First-principles data

With RPBE, we obtain for NbLaO4 (Cmmm, No. 65) a mean electron effective mass of 0.82 m_e.